DFT results

When Cd substituting for Fe in L12 FePd3 (Pm-3m) (1 in 8) is calculated with MACE-MPA-0 (machine-learned potential), the ΔE_sub is -0.57 eV.
We ran DFT (PBEsol) on O substituting for N (next to 2 W and 3 Zr) in ZrWN2 (P-6m2) (1 in 16) and found that its ΔE_sub is -1.15 eV.
We ran HSE06 hybrid DFT on Li_Ta in beta-TaNO (P2₁/c, monoclinic) (sublattice concentration 1/8) and found that its ΔE_sub is 6.98 eV.
When Nb_Sc in wolframite-type scandium orthotantalate (sublattice concentration 1/4) is calculated with r2SCAN meta-GGA, the ΔE_sub is 4.41 eV.
When N_O (5-fold site) in caesium iodate (Pmn2₁, orthorhombic) (sublattice concentration 1/18) is calculated with HSE06 hybrid DFT, the ΔE_sub is 4.88 eV.
When Cu_Au in Au1 Br3 Fr4 (Cmmm, orthorhombic) (sublattice concentration 1/4) is calculated with HSE06 hybrid DFT, the ΔE_sub is 1.38 eV.
When Li substituting for Si in orthorhombic SiSe2 (Ibam) (1 in 12) is calculated with r2SCAN+D3(BJ), the ΔE_sub is 2.40 eV.
We ran DFT (PBEsol) on Zn_Cu in Au4 Cu2 Sr3 (C2/m, monoclinic) (sublattice concentration 1/6) and found that its ΔE_sub is -0.41 eV.
When O substituting for N (site 5 of 6) in HfZr4NbN6 (P3m1) (1 in 18) is calculated with DFT (PBEsol), the ΔE_sub is -1.28 eV.
When Ta_Hf in Al1 Hf1 Ir2 Sr1 (I4̄m2, tetragonal) (sublattice concentration 1/5) is calculated with HSE06 hybrid DFT, the ΔE_sub is 0.56 eV.
We ran MACE-MPA-0 (machine-learned potential) on Ga substituting for Ge in GeSi5 (Pmn21) (1 in 4) and found that its ΔE_sub is 0.28 eV.
When Cd substituting for In (12-fold site) in Sc3Rh2In4 (P-6) (1 in 12) is calculated with DFT (PBEsol), the ΔE_sub is 0.57 eV.
When Nb_Ta (next to 13 Ta and 1 Te) in a sheet of Ta5 Te2 (sublattice concentration 1/20) is calculated with r2SCAN+SOC (remark: doubtful: it includes the strain energy of another functional's geometry), the ΔE_sub is -0.02 eV.
We ran AM05 on substitutional Hg on the Sc site (site 2 of 4) in Sr3Sc4O9 (R3, rhombohedral) (1 in every 8 substituted) (remark: doubtful: it includes the strain energy of another functional's geometry) and found that its ΔE_sub is 9.27 eV.
When Ti substituting for Zr in ZrNbV4 (F-43m) (1 in 4) is calculated with DFT (PBEsol), the ΔE_sub is -0.04 eV.
We ran HSE06 hybrid DFT on Au_Nb (6-fold site) in B2 Nb3 (P4/mbm, tetragonal) (sublattice concentration 1/18) and found that its ΔE_sub is 4.32 eV.
We ran HSE06 hybrid DFT on Hf_Y (8-fold site) in O7 Sb1 Y3 (Cmcm, orthorhombic) (sublattice concentration 1/12) (remark: doubtful: two programs disagree under PBEsol) and found that its ΔE_sub is 2.52 eV.
When Ni_Cr in Cr3 Cu2 S8 Ta1 (R3̄m, rhombohedral) (sublattice concentration 1/6) is calculated with BEEF-vdW (remark: not the ground state; doubtful: it includes the strain energy of another functional's geometry), the ΔE_sub is 1.72 eV.
When Al_Cd in Cd1 In1 Sb1 Se1 (R3m, rhombohedral) (sublattice concentration 1/7) is calculated with HSE06 hybrid DFT (remark: doubtful: it includes the strain energy of another functional's geometry), the ΔE_sub is 0.88 eV.
When S_O in scheelite-type calcium molybdenum oxide (I4₁/a, tetragonal) (sublattice concentration 1/16) is calculated with DFT-LDA (remark: doubtful: it includes the strain energy of another functional's geometry), the ΔE_sub is 3.84 eV.
We ran DFT (PBEsol) on N_O in anti-ThCr2Si2-type La₂BiO₂ (sublattice concentration 1/10) and found that its ΔE_sub is 4.10 eV.
We ran r2SCAN meta-GGA on Hf_Ta in Ir1 Ru1 Sc1 Ta1 (F4̄3m, cubic) (sublattice concentration 1/8) and found that its ΔE_sub is -1.21 eV.
We ran PET-OMat-S (machine-learned potential) on W_Ga in L12 Fe₃Ga (sublattice concentration 1/8) and found that its ΔE_sub is 1.26 eV.
When Sb_Si (site 2 of 2) in ordered Ti₅Ge₁.₅Si₁.₅ (Amm2, orthorhombic) (sublattice concentration 1/6) is calculated with DFT (PBEsol), the ΔE_sub is 0.86 eV.